Computed values

According to ωB97M-V/SMD//B3LYP-D4, the transition state in the aqueous cleavage of the Sn-N bond of SnF3-NHSn(OH)3 (a cluster model of the oxidised surface of a nitride of Sn) by acid hydrolysis with H3O⁺ (3 further explicit waters, etchant at 1 mol/L, hydrolysis; at this point: Sn-N breaks and H transfer) has a Wiberg bond order (WBO) of the tin–nitrogen bond to the leaving group of 0.05, an IAO partial charge of the central Sn of 2.09 e and a leaving N atom charge (IAO) of -0.97 e.